Computed values

crystal, space group, functional, average DOS within approximately ±0.4 eV of the Fermi level [states/eV per atom]
TaW3S7Se, Pm, GFN1-xTB (tight binding), 0.392